Relaxed structures from a DFT study of P substituting for Al at the coincidence interface of IrAl(110) with Ta-terminated WC-type TaN(0001)

They can include metastable forms and reference structures, such as a clean host or a free molecule. Learned potentials proposed many of the starting structures, and made any amorphous part.

A slab (Al53Ir54N48PTa64), relaxed in r2SCAN with the first 50 atoms held:
220
Lattice="8.9807 4.2335 0 -8.9807 8.4671 0 0 0 34.85" pbc="T T F"
N -1.95 5.707 13.745
N 2.542 7.819 13.743
N -0.244 8.087 13.735
N -3.048 8.346 13.741
N 0.279 0.396 13.771
N 4.77 2.49 13.796
N 1.943 2.751 13.801
N -0.867 3.027 13.798
N 6.431 4.882 13.774
N 3.621 5.139 13.768
N 0.834 5.423 13.755
N -4.744 5.977 13.754
N 5.324 7.54 13.77
N -5.87 8.606 13.757
N 1.433 10.465 13.773
N -1.383 10.711 13.787
Ta 7.754 3.913 15.245
Ta 4.907 4.146 15.25
Ta 2.093 4.402 15.232
Ta -0.686 4.708 15.226
Ta -3.432 4.993 15.222
Ta 3.816 6.78 15.239
Ta 1.089 7.094 15.209
Ta -1.684 7.385 15.189
Ta -4.498 7.653 15.209
Ta -7.346 7.911 15.234
Ta 2.78 9.493 15.228
Ta -0.026 9.739 15.248
Ta 3.264 1.744 15.273
Ta 0.398 1.987 15.285
Ta 6.559 6.486 15.271
Ta -2.857 9.975 15.262
Ir -1.328 6.019 17.545
Ir 1.797 1.844 17.639
Al -2.725 3.888 17.629
Al 6.279 3.965 17.634
Ir 1.757 6.003 17.62
Ir -4.348 6.069 17.555
Al 3.213 8.14 17.605
Al -5.789 8.193 17.612
Al -2.82 8.19 17.594
Al 0.174 8.168 17.595
Ir -4.238 10.334 17.624
Ir -1.291 10.347 17.609
Ir 1.663 10.329 17.58
Al 0.239 12.428 17.623
Ir -1.173 1.817 17.67
Al 0.322 3.906 17.663
Al 3.326 3.947 17.651
Ir 4.801 6.023 17.682
P -1.985 5.765 4.657
Ta 3.295 1.792 6.513
Ta 0.494 2.064 6.518
Ta -2.332 2.338 6.51
Ta 7.777 3.95 6.511
Ta 4.966 4.197 6.506
Ta 2.165 4.43 6.512
Ta -0.626 4.694 6.476
Ta -3.498 4.962 6.477
Ta 3.818 6.821 6.509
Ta 1.023 7.09 6.502
Ta -1.771 7.412 6.484
Ta -4.572 7.623 6.497
Ta -7.371 7.89 6.504
Ta 2.693 9.462 6.509
Ta -0.093 9.767 6.508
Ta -2.888 10.038 6.516
N -1.963 5.689 7.937
N 0.29 0.399 7.987
N 4.778 2.52 7.989
N 1.974 2.772 7.989
N -0.836 3.032 7.986
N 6.46 4.907 7.982
N 3.65 5.155 7.987
N 0.85 5.42 7.984
N -4.776 5.954 7.98
N 5.328 7.529 7.983
N 2.517 7.798 7.975
N -0.272 8.082 7.984
N -3.087 8.349 7.986
N -5.88 8.595 7.975
N 1.406 10.457 7.984
N -1.397 10.731 7.986
Ta 3.284 1.8 9.418
Ta 0.475 2.064 9.421
Ta -2.334 2.33 9.414
Ta 7.773 3.923 9.418
Ta 4.964 4.183 9.417
Ta 2.156 4.441 9.416
Ta -0.651 4.709 9.397
Ta -3.455 4.975 9.395
Ta 3.839 6.825 9.412
Ta 1.034 7.09 9.403
Ta -1.769 7.36 9.395
Ta -4.574 7.622 9.403
Ta -7.381 7.888 9.413
Ta 2.721 9.474 9.409
Ta -0.085 9.744 9.412
Ta -2.89 10.008 9.416
N 0.285 0.394 10.877
N 4.775 2.512 10.877
N 1.966 2.771 10.88
N -0.843 3.038 10.875
N 6.455 4.891 10.879
N 3.648 5.152 10.874
N 0.842 5.418 10.865
N -1.96 5.686 10.854
N -4.762 5.953 10.859
N 5.333 7.537 10.868
N 2.531 7.803 10.863
N -0.271 8.073 10.857
N -3.077 8.337 10.859
N -5.886 8.598 10.868
N 1.413 10.455 10.866
N -1.396 10.72 10.874
Ta 3.279 1.799 12.336
Ta 0.464 2.062 12.34
Ta -2.342 2.326 12.333
Ta 7.767 3.917 12.337
Ta 4.955 4.176 12.337
Ta 2.147 4.439 12.329
Ta -0.654 4.707 12.317
Ta -3.453 4.978 12.313
Ta 3.838 6.826 12.322
Ta 1.04 7.096 12.309
Ta -1.76 7.364 12.301
Ta -4.566 7.629 12.313
Ta -7.379 7.892 12.329
Ta 2.728 9.481 12.317
Ta -0.077 9.747 12.322
Ta -2.887 10.007 12.329
Al -5.766 6.038 19.702
Al -2.775 6.036 19.683
Al 0.228 6.041 19.687
Al 3.24 6.046 19.732
Ir -1.274 8.159 19.736
Ir 1.721 8.159 19.739
Al -2.745 10.283 19.748
Al 0.234 10.278 19.725
Al 0.267 1.815 19.779
Al 3.256 1.818 19.769
Ir -1.245 3.923 19.771
Ir 1.761 3.919 19.798
Ir 4.755 3.925 19.815
Ir 7.741 3.936 19.809
Al 6.251 6.049 19.767
Ir -7.239 8.174 19.784
Ir -4.259 8.169 19.756
Ir 4.725 8.161 19.755
Ir -4.252 6.044 21.846
Ir -1.258 6.046 21.842
Ir -1.246 1.815 21.885
Ir 1.749 1.81 21.888
Al -2.751 3.935 21.868
Al 0.246 3.935 21.88
Al 3.245 3.931 21.893
Al 6.24 3.927 21.895
Ir 1.733 6.048 21.855
Ir 4.735 6.049 21.872
Al -5.741 8.155 21.879
Al -2.754 8.153 21.865
Al 0.238 8.155 21.857
Al 3.231 8.162 21.86
Ir -4.24 10.272 21.88
Ir -1.25 10.27 21.865
Ir 1.742 10.274 21.856
Al 0.25 12.392 21.89
Al 0.25 1.811 24.008
Al 3.239 1.807 24.008
Ir -1.253 3.928 23.961
Ir 1.741 3.932 23.971
Ir 4.739 3.926 23.975
Ir 7.73 3.924 23.975
Al -5.726 6.04 24.017
Al -2.75 6.044 24.002
Al 0.226 6.047 24.014
Al 3.235 6.048 23.99
Al 6.233 6.048 24
Ir -7.236 8.153 23.971
Ir -4.245 8.159 23.962
Ir -1.255 8.16 23.955
Ir 1.739 8.161 23.957
Ir 4.735 8.161 23.956
Al -2.747 10.271 24
Al 0.246 10.272 23.992
Ir -1.254 1.813 26.038
Ir 1.757 6.046 26.046
Ir 4.74 6.044 26.035
Ir -4.242 10.272 26.04
Ir -1.257 10.274 26.036
Ir 1.725 10.273 26.048
Ir 1.743 1.809 26.056
Al 0.253 3.931 26.146
Al 3.245 3.925 26.13
Al 6.233 3.926 26.141
Al -2.748 3.962 26.132
Ir -4.247 6.043 26.065
Ir -1.251 6.042 26.063
Al -2.749 8.123 26.134
Al -5.75 8.155 26.148
Al 0.246 8.154 26.134
Al 3.237 8.165 26.134
Al 0.24 12.394 26.131
Ir -1.256 3.869 28.094
Ir 1.781 3.932 28.125
Ir 4.724 3.923 28.117
Ir 7.742 3.926 28.118
Ir 4.746 8.1 28.089
Ir -7.279 8.152 28.127
Ir -4.241 8.213 28.096
Ir -1.26 8.215 28.09
Ir 1.742 8.159 28.127
Al 0.24 1.836 28.339
Al 3.244 1.78 28.34
Al -5.729 6.045 28.272
Al 0.232 6.038 28.27
Al 6.231 6.002 28.329
Al 3.261 6.064 28.34
Al -2.747 10.314 28.331
Al 0.222 10.253 28.342

A slab (Al53Ir54N48PTa64), relaxed in r2SCAN with the first 50 atoms held:
220
Lattice="8.9807 4.2335 0 -8.9807 8.4671 0 0 0 34.85" pbc="T T F"
N -1.95 5.707 13.745
N 2.542 7.819 13.743
N -0.244 8.087 13.735
N -3.048 8.346 13.741
N 0.279 0.396 13.771
N 4.77 2.49 13.796
N 1.943 2.751 13.801
N -0.867 3.027 13.798
N 6.431 4.882 13.774
N 3.621 5.139 13.768
N 0.834 5.423 13.755
N -4.744 5.977 13.754
N 5.324 7.54 13.77
N -5.87 8.606 13.757
N 1.433 10.465 13.773
N -1.383 10.711 13.787
Ta 7.754 3.913 15.245
Ta 4.907 4.146 15.25
Ta 2.093 4.402 15.232
Ta -0.686 4.708 15.226
Ta -3.432 4.993 15.222
Ta 3.816 6.78 15.239
Ta 1.089 7.094 15.209
Ta -1.684 7.385 15.189
Ta -4.498 7.653 15.209
Ta -7.346 7.911 15.234
Ta 2.78 9.493 15.228
Ta -0.026 9.739 15.248
Ta 3.264 1.744 15.273
Ta 0.398 1.987 15.285
Ta 6.559 6.486 15.271
Ta -2.857 9.975 15.262
Ir -1.328 6.019 17.545
Ir 1.797 1.844 17.639
Al -2.725 3.888 17.629
Al 6.279 3.965 17.634
Ir 1.757 6.003 17.62
Ir -4.348 6.069 17.555
Al 3.213 8.14 17.605
Al -5.789 8.193 17.612
Al -2.82 8.19 17.594
Al 0.174 8.168 17.595
Ir -4.238 10.334 17.624
Ir -1.291 10.347 17.609
Ir 1.663 10.329 17.58
Al 0.239 12.428 17.623
Ir -1.173 1.817 17.67
Al 0.322 3.906 17.663
Al 3.326 3.947 17.651
Ir 4.801 6.023 17.682
Ta 3.279 1.807 6.509
Ta 0.472 2.071 6.51
Ta -2.334 2.334 6.508
Ta 7.769 3.925 6.51
Ta 4.963 4.188 6.51
Ta 2.157 4.451 6.507
Ta -0.649 4.716 6.504
Ta -3.456 4.981 6.502
Ta 3.841 6.833 6.505
Ta 1.035 7.098 6.501
Ta -1.772 7.364 6.5
Ta -4.579 7.629 6.502
Ta -7.386 7.894 6.507
Ta 2.719 9.481 6.502
Ta -0.088 9.747 6.503
Ta -2.895 10.011 6.506
N 0.283 0.398 7.984
N 4.774 2.515 7.984
N 1.967 2.778 7.985
N -0.839 3.041 7.984
N 6.457 4.895 7.986
N 3.651 5.159 7.983
N 0.846 5.423 7.979
N -1.96 5.689 7.976
N -4.766 5.955 7.976
N 5.336 7.54 7.98
N 2.531 7.806 7.977
N -0.275 8.072 7.975
N -3.082 8.338 7.976
N -5.89 8.602 7.98
N 1.408 10.454 7.978
N -1.399 10.719 7.981
Ta 3.28 1.801 9.416
Ta 0.472 2.064 9.418
Ta -2.334 2.328 9.415
Ta 7.771 3.918 9.416
Ta 4.963 4.18 9.416
Ta 2.157 4.444 9.413
Ta -0.649 4.709 9.409
Ta -3.453 4.975 9.406
Ta 3.842 6.826 9.409
Ta 1.038 7.092 9.403
Ta -1.768 7.358 9.401
Ta -4.575 7.624 9.405
Ta -7.383 7.888 9.412
Ta 2.722 9.475 9.405
Ta -0.084 9.741 9.408
Ta -2.892 10.005 9.412
N 0.283 0.394 10.876
N 4.774 2.51 10.876
N 1.964 2.772 10.877
N -0.843 3.036 10.876
N 6.455 4.889 10.878
N 3.649 5.152 10.874
N 0.844 5.419 10.866
N -1.959 5.687 10.861
N -4.762 5.955 10.861
N 5.335 7.536 10.87
N 2.534 7.805 10.862
N -0.269 8.073 10.857
N -3.077 8.337 10.859
N -5.888 8.599 10.868
N 1.413 10.454 10.865
N -1.396 10.717 10.871
Ta 3.279 1.799 12.335
Ta 0.464 2.061 12.34
Ta -2.342 2.325 12.334
Ta 7.767 3.916 12.336
Ta 4.955 4.175 12.337
Ta 2.148 4.439 12.328
Ta -0.653 4.707 12.321
Ta -3.453 4.978 12.316
Ta 3.838 6.826 12.322
Ta 1.041 7.096 12.309
Ta -1.759 7.364 12.303
Ta -4.567 7.629 12.313
Ta -7.38 7.891 12.328
Ta 2.728 9.482 12.316
Ta -0.077 9.747 12.321
Ta -2.888 10.007 12.328
Al -5.769 6.038 19.698
Al -2.776 6.035 19.68
Al 0.23 6.04 19.683
Al 3.243 6.045 19.731
Ir -1.275 8.159 19.734
Ir 1.72 8.159 19.736
Al -2.747 10.284 19.749
Al 0.231 10.278 19.724
Al 0.267 1.815 19.781
Al 3.255 1.818 19.77
Ir -1.244 3.922 19.771
Ir 1.763 3.918 19.799
Ir 4.756 3.924 19.821
Ir 7.74 3.936 19.815
Al 6.252 6.047 19.768
Ir -7.241 8.175 19.786
Ir -4.26 8.169 19.756
Ir 4.726 8.16 19.753
Ir -4.256 6.044 21.839
Ir -1.256 6.045 21.836
Ir -1.247 1.815 21.894
Ir 1.748 1.809 21.896
Al -2.752 3.933 21.864
Al 0.252 3.932 21.878
Al 3.247 3.928 21.901
Al 6.239 3.926 21.903
Ir 1.738 6.046 21.855
Ir 4.736 6.049 21.878
Al -5.747 8.156 21.877
Al -2.755 8.153 21.861
Al 0.241 8.155 21.852
Al 3.226 8.161 21.854
Ir -4.242 10.27 21.888
Ir -1.252 10.269 21.871
Ir 1.736 10.274 21.855
Al 0.247 12.392 21.898
Al 0.249 1.811 24.02
Al 3.239 1.806 24.02
Ir -1.246 3.931 23.959
Ir 1.743 3.93 23.983
Ir 4.741 3.925 23.995
Ir 7.727 3.924 23.994
Al -5.746 6.041 23.993
Al -2.751 6.042 23.969
Al 0.244 6.044 23.99
Al 3.238 6.046 23.994
Al 6.232 6.046 24.007
Ir -7.24 8.154 23.983
Ir -4.254 8.153 23.96
Ir -1.248 8.155 23.95
Ir 1.738 8.16 23.963
Ir 4.727 8.164 23.951
Al -2.748 10.271 24.007
Al 0.242 10.272 23.997
Ir -4.236 6.043 26.031
Ir -1.263 6.04 26.029
Ir 1.751 6.046 26.048
Ir -1.252 1.827 26.07
Ir 1.742 1.808 26.07
Al -2.754 3.914 26.064
Al 3.242 3.923 26.148
Ir 4.734 6.057 26.063
Al 0.239 8.149 26.146
Al -2.745 8.169 26.066
Al 3.242 8.168 26.145
Ir -4.245 10.255 26.072
Ir -1.252 10.259 26.065
Ir 1.73 10.271 26.05
Al 0.241 12.394 26.15
Al 0.242 3.933 26.17
Al 6.232 3.925 26.17
Al -5.74 8.15 26.172
Ir 1.764 3.924 28.14
Ir 4.721 3.921 28.137
Ir 7.742 3.927 28.137
Ir -4.17 4.029 28.104
Ir -1.358 4.03 28.11
Ir -4.141 8.05 28.112
Ir -1.329 8.051 28.105
Ir -7.263 8.159 28.142
Ir 1.741 8.159 28.131
Al 3.273 1.761 28.35
Al 0.21 1.855 28.349
Al 0.315 6.03 28.315
Al 6.225 6.038 28.349
Al -5.814 6.053 28.318
P -2.751 6.04 28.4
Al 3.288 6.076 28.353
Al 0.193 10.239 28.357
Al -2.743 10.277 28.352

A slab (Al53Ir54N48PTa64), relaxed in r2SCAN with the first 50 atoms held:
220
Lattice="8.9807 4.2335 0 -8.9807 8.4671 0 0 0 34.85" pbc="T T F"
N -1.95 5.707 13.745
N 2.542 7.819 13.743
N -0.244 8.087 13.735
N -3.048 8.346 13.741
N 0.279 0.396 13.771
N 4.77 2.49 13.796
N 1.943 2.751 13.801
N -0.867 3.027 13.798
N 6.431 4.882 13.774
N 3.621 5.139 13.768
N 0.834 5.423 13.755
N -4.744 5.977 13.754
N 5.324 7.54 13.77
N -5.87 8.606 13.757
N 1.433 10.465 13.773
N -1.383 10.711 13.787
Ta 7.754 3.913 15.245
Ta 4.907 4.146 15.25
Ta 2.093 4.402 15.232
Ta -0.686 4.708 15.226
Ta -3.432 4.993 15.222
Ta 3.816 6.78 15.239
Ta 1.089 7.094 15.209
Ta -1.684 7.385 15.189
Ta -4.498 7.653 15.209
Ta -7.346 7.911 15.234
Ta 2.78 9.493 15.228
Ta -0.026 9.739 15.248
Ta 3.264 1.744 15.273
Ta 0.398 1.987 15.285
Ta 6.559 6.486 15.271
Ta -2.857 9.975 15.262
Ir -1.328 6.019 17.545
Ir 1.797 1.844 17.639
Al -2.725 3.888 17.629
Al 6.279 3.965 17.634
Ir 1.757 6.003 17.62
Ir -4.348 6.069 17.555
Al 3.213 8.14 17.605
Al -5.789 8.193 17.612
Al -2.82 8.19 17.594
Al 0.174 8.168 17.595
Ir -4.238 10.334 17.624
Ir -1.291 10.347 17.609
Ir 1.663 10.329 17.58
Al 0.239 12.428 17.623
Ir -1.173 1.817 17.67
Al 0.322 3.906 17.663
Al 3.326 3.947 17.651
Ir 4.801 6.023 17.682
Ta 3.279 1.808 6.509
Ta 0.473 2.071 6.51
Ta -2.334 2.334 6.508
Ta 7.769 3.925 6.51
Ta 4.963 4.188 6.51
Ta 2.157 4.451 6.507
Ta -0.649 4.716 6.504
Ta -3.455 4.981 6.502
Ta 3.841 6.833 6.505
Ta 1.035 7.098 6.501
Ta -1.772 7.364 6.5
Ta -4.579 7.629 6.502
Ta -7.386 7.894 6.507
Ta 2.719 9.481 6.502
Ta -0.088 9.747 6.503
Ta -2.895 10.011 6.506
N 0.283 0.398 7.985
N 4.774 2.515 7.984
N 1.967 2.778 7.985
N -0.839 3.041 7.984
N 6.457 4.895 7.986
N 3.651 5.159 7.983
N 0.846 5.423 7.979
N -1.96 5.689 7.976
N -4.766 5.955 7.976
N 5.336 7.54 7.98
N 2.531 7.806 7.977
N -0.275 8.072 7.975
N -3.082 8.338 7.976
N -5.89 8.602 7.981
N 1.408 10.454 7.978
N -1.399 10.719 7.981
Ta 3.28 1.801 9.416
Ta 0.473 2.064 9.418
Ta -2.334 2.328 9.415
Ta 7.771 3.918 9.416
Ta 4.963 4.18 9.416
Ta 2.157 4.444 9.413
Ta -0.648 4.709 9.409
Ta -3.453 4.975 9.406
Ta 3.842 6.826 9.409
Ta 1.038 7.092 9.403
Ta -1.768 7.358 9.401
Ta -4.575 7.624 9.405
Ta -7.383 7.888 9.412
Ta 2.722 9.475 9.406
Ta -0.084 9.741 9.408
Ta -2.892 10.005 9.412
N 0.283 0.394 10.876
N 4.774 2.51 10.876
N 1.964 2.772 10.878
N -0.843 3.036 10.876
N 6.455 4.889 10.878
N 3.649 5.152 10.874
N 0.844 5.419 10.866
N -1.959 5.687 10.861
N -4.762 5.955 10.861
N 5.335 7.536 10.87
N 2.534 7.805 10.862
N -0.269 8.073 10.857
N -3.077 8.337 10.859
N -5.888 8.599 10.868
N 1.413 10.454 10.865
N -1.396 10.717 10.871
Ta 3.279 1.799 12.335
Ta 0.464 2.061 12.34
Ta -2.342 2.325 12.334
Ta 7.767 3.916 12.336
Ta 4.955 4.175 12.337
Ta 2.148 4.439 12.328
Ta -0.653 4.707 12.321
Ta -3.453 4.978 12.316
Ta 3.838 6.826 12.322
Ta 1.041 7.096 12.309
Ta -1.759 7.364 12.303
Ta -4.567 7.629 12.313
Ta -7.38 7.891 12.328
Ta 2.728 9.482 12.316
Ta -0.077 9.747 12.321
Ta -2.888 10.007 12.328
Al -5.765 6.037 19.698
Al -2.776 6.035 19.681
Al 0.229 6.04 19.686
Al 3.243 6.045 19.732
Ir -1.274 8.156 19.736
Ir 1.721 8.157 19.739
Al -2.748 10.282 19.746
Al 0.232 10.277 19.72
Al 0.266 1.815 19.776
Al 3.258 1.817 19.767
Ir -1.246 3.925 19.774
Ir 1.762 3.919 19.799
Ir 4.756 3.924 19.82
Ir 7.738 3.936 19.812
Al 6.248 6.048 19.766
Ir -7.239 8.174 19.785
Ir -4.259 8.168 19.758
Ir 4.726 8.161 19.757
Ir -4.252 6.045 21.848
Ir -1.258 6.044 21.848
Ir 1.741 10.27 21.847
Ir -1.252 1.818 21.884
Ir 1.751 1.811 21.884
Al -2.756 3.933 21.873
Al 0.247 3.934 21.881
Al 3.246 3.929 21.895
Al 6.244 3.925 21.909
Ir 1.737 6.047 21.861
Ir 4.735 6.048 21.881
Al -5.747 8.156 21.887
Al -2.753 8.152 21.864
Al 0.238 8.153 21.855
Al 3.234 8.16 21.863
Ir -4.239 10.268 21.888
Ir -1.254 10.265 21.861
Al 0.248 12.391 21.884
Al 0.245 10.257 23.949
Al 0.249 1.825 23.964
Al 3.238 1.8 24.012
Ir -1.254 3.923 23.978
Ir 1.743 3.921 23.984
Ir 4.73 3.923 23.984
Ir 7.746 3.922 23.974
Al -5.745 6.044 23.993
Al -2.75 6.04 23.992
Al 0.241 6.044 23.993
Al 3.234 6.047 24.002
Al 6.233 6.041 24.011
Ir -7.25 8.154 23.965
Ir -4.237 8.155 23.972
Ir -1.254 8.162 23.97
Ir 1.74 8.167 23.968
Ir 4.732 8.163 23.971
Al -2.743 10.277 24.007
Ir -1.205 1.732 26.034
Ir 1.703 1.731 26.035
Ir -4.248 6.038 26.047
Ir -1.253 6.041 26.044
Ir 1.739 6.044 26.046
Ir -1.213 10.345 26.031
Ir 1.693 10.351 26.025
Al -2.735 3.908 26.146
Al 0.246 3.912 26.147
Al 6.178 3.929 26.138
Ir 4.734 6.045 26.053
Al -5.688 8.151 26.131
Al -2.734 8.169 26.149
Al 0.242 8.171 26.141
Al 3.221 8.178 26.143
Ir -4.245 10.272 26.058
Al 3.223 3.912 26.156
P 0.243 12.389 26.339
Ir -1.242 3.917 28.125
Ir 1.736 3.918 28.128
Ir 4.745 3.923 28.138
Ir 7.752 3.921 28.104
Ir -7.263 8.156 28.102
Ir -4.256 8.156 28.134
Ir -1.248 8.164 28.125
Ir 1.729 8.166 28.122
Ir 4.733 8.159 28.118
Al -2.739 6.039 28.342
Al 0.243 6.042 28.35
Al 3.225 6.044 28.345
Al 3.227 1.809 28.363
Al -5.757 6.036 28.351
Al 6.244 6.046 28.354
Al -2.737 10.27 28.363
Al 0.246 1.854 28.497
Al 0.243 10.226 28.498
